Simulation summary

Task: estimate the PBEsol result for In₂LaTlCl₆ (space group R3, no. 146).
Answer: density 3.819 g/cm³, mean distance to the nearest neighbour 2.869 Å, lattice constant a 7.810 Å and mean distance from the Tl site to its 6 nearest neighbours 3.149 Å

Q: What does PBEsol give for Sc₄Ba₃O₉ (space group R3̄, no. 148)?
A: The density is 5.388 g/cm³, the mean distance to the nearest neighbour is 2.185 Å, the lattice constant a is 5.757 Å, the lattice constant c is 23.70 Å and the mean distance from the Sc site to its first shell of neighbours is 2.107 Å.

Q: What does rev-vdW-DF2 give for PdGeS₄ (space group P2/m, no. 10)?
A: The density is 4.522 g/cm³, the mean distance to the nearest neighbour is 2.395 Å, the lattice constant a is 5.361 Å, the lattice constant b is 3.495 Å, the lattice constant c is 6.025 Å and the β of the conventional cell is 91.45 °.

Task: estimate the r2SCAN result for Nb₅TiGe₃ (space group R3, no. 146).
Answer: density 7.413 g/cm³, mean distance to the nearest neighbour 2.593 Å, lattice constant a 5.845 Å, lattice constant c 16.59 Å and mean distance from the Ge site to its 6 nearest neighbours 2.604 Å

Q: What does r2SCAN give for NbC₂ (niobium dicarbide) (space group P6/mmm, no. 191)?
A: The density is 7.131 g/cm³, the mean distance to the nearest neighbour is 2.030 Å, the lattice constant a is 3.193 Å, the lattice constant c is 3.084 Å and the mean distance from the C site to its 3 nearest neighbours is 1.843 Å.

Q: What does rVV10 give for Ga2SeTe2 (space group R-3m)?
A: The density is 5.968 g/cm³, the mean distance to the nearest neighbour is 2.796 Å, the lattice constant a is 4.078 Å, the lattice constant c is 27.45 Å and the mean distance from the Ga site to its 6 nearest neighbours is 2.841 Å.

Task: estimate the r²SCAN+rVV10 result for Sn₂NbS₆ (space group P3̄1m, no. 162).
Answer: density 4.269 g/cm³, mean distance to the nearest neighbour 2.508 Å, lattice constant a 6.345 Å, lattice constant c 5.831 Å and mean distance from the Nb site to its 6 nearest neighbours 2.485 Å

Task: estimate the r2SCAN result for Al₄Ni₂PtHf (space group R3m, no. 160).
Answer: density 8.501 g/cm³, mean distance to the nearest neighbour 2.488 Å, lattice constant a 4.147 Å, lattice constant c 23.56 Å and mean distance from the Hf site to its 14 nearest neighbours 2.945 Å